WC predicts that TiWRu$_2$ [P4/mmm] has a density of states within about 0.2 eV of the Fermi level of 0.695 states/eV per atom and a mean Fermi velocity of 4.714 10⁵ m/s.
DFT (LDA) predicts that gamma′-TiCo$_3$ has a density of states within about 0.2 eV of the Fermi level of 1.294 states/eV per atom, a mean Fermi velocity of 2.453 10⁵ m/s and a largest spin moment on one atom of 0.000 μB.
DFT-PBE gives CeAgCuGe$_2$ [I-4m2] (remark: doubtful) a density of states within about 0.2 eV of the Fermi level of 1.542 states/eV per atom and a spin polarisation near the Fermi level of 78.44 %.
DFT-PBE predicts that B2 MgSc [Pm-3m] ([110] axis strained uniaxially by +0.8%) has a density of states within about 0.2 eV of the Fermi level of 1.242 states/eV per atom, a mean Fermi velocity of 3.169 10⁵ m/s, an energy relative to the unstrained cell of 0.281 meV/atom and a uniaxial stress, positive in tension of 0.564 GPa.
optB86b-vdW predicts that TiMoSe$_4$ [P-6m2] ([0001] axis strained uniaxially by +0.75%) has a density of states within about 0.2 eV of the Fermi level of 0.227 states/eV per atom.
DFT-PBEsol gives a free-standing 2D crystal of NiOCl (cell parameters taken from CrOCl) a density of states within about 0.2 eV of the Fermi level of 0.771 states/eV per atom.
DFT-PBEsol gives SnGe [P-6m2] a density of states within about 0.2 eV of the Fermi level of 0.052 states/eV per atom.
WC predicts that TiTaNb$_2$N$_4$ [P4/mmm] has a density of states within about 0.2 eV of the Fermi level of 0.448 states/eV per atom.
DFT-PBEsol predicts that hexagonal MoTiLi2O4 [P-6m2] (fixed Li2HfMoO4 cell) has a density of states within about 0.2 eV of the Fermi level of 0.663 states/eV per atom and a spin polarisation near the Fermi level of -23.69 %.
r²SCAN+rVV10 gives Pd$_3$AlPb$_2$Cl$_2$ [Imm2] (remark: doubtful: the k-mesh, or the interpolation on it, may be too coarse) a density of states within about 0.2 eV of the Fermi level of 0.323 states/eV per atom.
DFT-PBEsol gives Li$_2$AgBi [Fm-3m] a density of states within about 0.2 eV of the Fermi level of 0.312 states/eV per atom and a mean Fermi velocity of 7.281 10⁵ m/s.
DFT (r2SCAN) gives Pb2ZrNbO6 [P4/mmm] a density of states within about 0.2 eV of the Fermi level of 0.330 states/eV per atom.
DFT-PBE predicts that EuPdCdCu [F-43m] (remark: doubtful) has a density of states within about 0.2 eV of the Fermi level of 0.453 states/eV per atom and a spin polarisation near the Fermi level of 14.67 %.
DFT (LDA) predicts that PdCo$_2$ [C2/m] has a density of states within about 0.2 eV of the Fermi level of 1.110 states/eV per atom, a spin polarisation near the Fermi level of -73.13 % and a largest spin moment on one atom of 1.796 μB.
Experiment gives Ta (Im-3m) a shear modulus of 69 GPa (bcc (A2)), a Young's modulus of 186 GPa (bulk), a C11 of 260.2 GPa (bcc, 298 K) and a C12 of 161 GPa (single crystal, 300 K). WC predicts that Ta [Im-3m] has a density of states within about 0.2 eV of the Fermi level of 1.315 states/eV per atom, a mean Fermi velocity of 6.122 10⁵ m/s, a shear modulus (Hill average) of 70.33 GPa, a Young's modulus (Hill average) of 189.7 GPa, an elastic constant C11 of 288.2 GPa and an elastic constant C12 of 169.3 GPa.
DFT (LDA) predicts that SnCuO$_2$ [P4/nmm] has a density of states within about 0.2 eV of the Fermi level of 0.349 states/eV per atom.